At the r2SCAN+rVV10 level, KNbOCl$_{4}$ (C2) shows a hole effective mass at 4 degrees from the crystallographic c direction of 2.1 m_0, an effective hole mass along a direction tilted 4° from the normal to the b–c plane of 5.5 m_0 and a hole effective mass along [010] of 31 m_0.
According to r2SCAN+rVV10, Ba$_{13}$Sn$_{8}$Si$_{6}$As$_{22}$ (I$\bar{4}$2m) has a compression modulus of 38 GPa.
At the r²SCAN level, MgAg$_{6}$Sb (P4/mmm) shows a density of states at the Fermi level with spin-orbit coupling of 0.32 per eV per atom.
According to r2SCAN+rVV10, chalcopyrite lithium indium telluride (I$\bar{4}$2d) has a single-crystal elastic constant C11 of 36.0 GPa, a single-crystal elastic constant C12 of 21.1 GPa, a single-crystal elastic constant C13 of 24.3 GPa, a single-crystal elastic constant C33 of 40.3 GPa, a single-crystal elastic constant C44 of 17.1 GPa and a single-crystal elastic constant C66 of 14.4 GPa.
According to r2SCAN+rVV10, MnBr$_{2}$F$_{8}$ (P$\bar{1}$) has a VB effective density of states at 300 K of 5.9e+20 cm^-3, an E(VB) − E(VB−1) in the spin channel of the valence-band maximum of 0.08 eV and an energy spacing ΔE between the α- and β-spin valence-band tops of 0.87 eV.
According to r2SCAN+rVV10, LuNb$_{6}$Cl$_{18}$ (R$\bar{3}$) has a Nb NQCC (absolute value) of 52.9 MHz and a position of the highest-frequency peak in the niobium NQR spectrum of 8.81 MHz.
According to r2SCAN+rVV10, Ba2AuHfSe5 (Cmc21) has a single-crystal elastic constant C44 of 11.4 GPa, a single-crystal elastic constant C55 of 34.8 GPa and a single-crystal elastic constant C66 of 28.0 GPa.
According to r2SCAN+U, Rb$_{2}$CuCl$_{2}$F$_{2}$ (I4/mmm) has a first-neighbor distance r(Cu–F) of 2.24 angstrom, a first-neighbor distance r(Cu–Cl) of 2.27 angstrom and a first-neighbor distance r(Rb–F) of 2.89 angstrom.
At the r2SCAN+rVV10 level, Tl$_{2}$AsHS$_{4}$ (P1) shows a Tl 6s electron count per atom (filled states) of 1.9, a band center ε_6s − E$_{VBM}$ of occupied Tl states of -4.07 eV, a Tl 6p electron count per atom (filled states) of 0.9, an As 4s electron count per atom (filled states) of 1.4, a band center ε_4s − E$_{VBM}$ of occupied As states of -12.94 eV and an As 4p electron count per atom (filled states) of 2.8.
According to r2SCAN+rVV10, Tl$_{2}$CeBiSe$_{4}$ (P2/m) has a cerium site moment of 1.01 μB.
At the r²SCAN level, Zr2CBi (R3m) shows a product of resistivity and electron mean free path along the least favourable axis of 41.1 ×10⁻¹⁶ Ω m².
At the r2SCAN + SOC level, YAg$_{2}$GaS$_{4}$ (P1) shows a r2SCAN+SOC band gap of 1.15 eV.